Calculated properties

Nb$_4$W$_5$ [P-3m1, trigonal] was studied in DFT-PBEsol, where its V/N equals 16.4 Å³ per atom.